Computed values

LDA (VWN) predicts that a freestanding sheet of 1T-ferrous chloride (3 layers) has a net spin moment of 1.33 μB per atom. PBEsol predicts that AlFe2LaO6 (R32) has a net spin moment of 0.60 μB per atom. PBEsol+U predicts that ZnCdNi4O8 (F-43m) has a net spin moment of 0.29 μB per atom. r2SCAN predicts that a film with its surfaces parallel to the (100) planes of As2Co2Th (about 8 Å thick (on the ordered crystal's own axes), with Ni for the outermost Co) has a net spin moment of 0.08 μB per atom. PBEsol predicts that the (110) surface of Fe2PtNi (Pmmm) (4.2 Å film) (remark: doubtful) has a net spin moment of 1.75 μB per atom. PBE gives ordered Mn3Fe3GaAs0.5P0.5 (I-42m) a net spin moment of 1.46 μB per atom. PBE predicts that the (001) surface of Ni (Fm-3m) (10.4 Å film) (remark: doubtful) has a net spin moment of 0.65 μB per atom. SCAN gives VPd3Ni2Si2Ge (Pm) a net spin moment of 0.24 μB per atom.